First-principles data

1. clean silicon-terminated germanium (001) surface, 2×1, reaction Si2H6(g) → SiH3* + SiH3* (dissociative adsorption; the two halves go to the two atoms of one dimer) at whichever two nearby dimer atoms give the lowest path (bare Si and bare Si), cell cross-section 2.56 nm² parallel to the surface: r²SCAN+rVV10 ZPE(TS) − ZPE(adsorbed state) -0.04 eV, zero-point vibrational contribution to the energy of the activated complex, relative to the separated reactants -0.02 eV, zero-point vibrational energy (ZPVE) correction to the adsorption energy of the reactant before it reacts 0.02 eV, zero-point energy correction to the reaction energy from the separated reactants to the product 0.05 eV
2. fluorine-covered α-cristobalite SiO2(101) at 4.9 F atoms/nm², etch step (*O)2SiF2 + CF4(g) → (*O)SiF3 + *OCF3 (CF4 breaking the Si-O back bond; once the site has reacted with 1 HF), computational cell spanning 1.63 nm² in the surface plane: r²SCAN+rVV10 zero-point vibrational energy (ZPVE) correction to the barrier height from the adsorbed state -0.02 eV, zero-point energy difference, transition state minus isolated reactants 0.00 eV, zero-point vibrational energy (ZPVE) correction to the pre-reaction adsorption energy 0.02 eV, ZPE correction to the reaction energy (separated reactants → product) 0.04 eV
3. otherwise H-covered Si(110), reaction Ge2H6(g) → GeH3* + GeH3* (dissociative adsorption) at two bonded surface atoms (bare Si and bare Si), 1.25 nm² cell: r²SCAN+rVV10 ZPE(TS) − ZPE(adsorbed state) -0.07 eV, zero-point vibrational contribution to the energy of the activated complex, relative to the separated reactants -0.05 eV, zero-point vibrational energy (ZPVE) correction to the adsorption energy of the reactant before it reacts 0.01 eV
4. slab of Ge(110) whose top-layer atoms are each capped with one H, etch step (*Ge)(*GeH)2GeF + HF(g) + HF(g) → (*Ge)(*GeH)GeF2 + *GeH2 + HF(g) (HF breaking the Ge-Ge chain bond, with a second HF as the proton's relay), computational cell spanning 1.36 nm² in the surface plane: r²SCAN+rVV10 zero-point vibrational energy (ZPVE) correction to the barrier height from the adsorbed state -0.18 eV, zero-point energy difference, transition state minus isolated reactants -0.02 eV, ΔE_ZPE (coadsorption of both molecules, before reaction) 0.16 eV, zero-point energy correction to the reaction energy from separated reactants to separated products 0.01 eV